Simulation summary

TlCoCl3 [P63/mmc], (10-10) surface, d_slab = 17.6 Å by r²SCAN => ionization energy 5.95 eV
HfTi3C3N [R3m] by GGA-PBEsol => formation energy -1.20 eV/atom
Mg2SeTe [I-42d], (110) surface, d_slab = 4.4 Å by r2SCAN+D4 => calculated band gap 3.54 eV
NiAs-type NiPo, (10-10) surface, d_slab = 7.2 Å by HSE (remark: doubtful) => density of states within about 0.2 eV of the Fermi level 0.409 states/eV per atom
TaVGe [Pnma], (010) surface, 6.8 Å film by HSE (remark: doubtful: it includes the strain energy of another functional's geometry) => surface energy 2.79 J/m2
TaMo, thin (001)-oriented layer, film thickness ~11 Å, {110}-oriented with respect to the parent cubic axes by DFT-LDA => work function 4.94 eV
Cu3BiSe4 [Pmn21] by r²SCAN => lattice constant a 8.034 Å, lattice constant b 6.905 Å, lattice constant c 6.730 Å
Au3Ag4 [C2/m], (100) surface, d_slab = 12.3 Å by HSE (remark: doubtful: it includes the strain energy of another functional's geometry) => surface energy 0.96 J/m2
avogadrite (KBF4) [Pnma], (001) surface, 10.5 Å film by HSE => calculated smallest direct gap 9.570 eV
FeAuSb4 [P21/c], (001) surface, 12.9 Å film by GGA-PBEsol => density of states within about 0.2 eV of the Fermi level 0.482 states/eV per atom
ScRuIn, thin (10-10)-oriented layer, thickness ≈ 11 Å, indices referred to the ordered cell, Si substituted for the outermost In by HSE => density of states within about 0.2 eV of the Fermi level 0.477 states/eV per atom
AuInTe2 [Pccm], sheet, 1 layer by HSE06+D3 => mean distance to the nearest neighbour 2.642 Å, height between the outermost atoms 3.239 Å, lattice constant a 6.909 Å, lattice constant b 7.242 Å
In4Se3S [Imm2], neutral S-on-Se antisite defect (SSe) (site 1 of 3), 32-atom supercell, referenced to the pure elements by optB88-vdW (remark: doubtful: it includes the strain energy of another functional's geometry) => formation energy -0.38 eV
Ba2ZnSn [Fm-3m], (110) surface, d_slab = 11.6 Å by r²SCAN (remark: doubtful: it includes the strain energy of another functional's geometry) => surface energy 0.47 J/m2
LaCrCl5F [I4mm] by optPBE-vdW => net magnetic moment 0.38 μB/atom
CsCuF3 [I4/mcm] by HSE => bulk modulus 29 GPa
Pd2AuSi4 [R-3m], (10-11) surface, 10.0 Å film by HSE => work function 4.92 eV
HfTaSnSe6 [P3m1], Nb substituting for Ta, 1 in 4 by DFT-LDA (remark: doubtful: it includes the strain energy of another functional's geometry) => substitution energy -0.30 eV
CdHg2Zn2Te5 [C2] by GGA-PBEsol => calculated smallest direct gap 0.234 eV
Ba4SbTe2Br [I4/mmm] by rev-vdW-DF2 => calculated band gap 0.60 eV
K3PtH5 [P4/mbm], Li substituting for Pt, 1 in 4 by r2SCANh => calculated widest gap near the Fermi level 2.266 eV, calculated gap between filled and empty levels 1.528 eV, net spin moment of the cell 1 μB, largest spin moment on one atom 0.115 μB
Co2Ni3As2 [Ibam] by PET-OMat-S (machine-learned potential) => volume 11.8 Å³/atom
FeCoPt [Cmcm] by GAM => density of states within about 0.4 eV of the Fermi level 0.677 states/eV per atom, spin polarisation near the Fermi level -60.11 %, largest spin moment on one atom 3.019 μB
CsCl-type CaPd, neutral B interstitial defect (B_i), Ca-rich case, periodic cell with 32 atoms by vdW-DF3-opt2 (remark: doubtful: it includes the strain energy of another functional's geometry) => formation energy 1.50 eV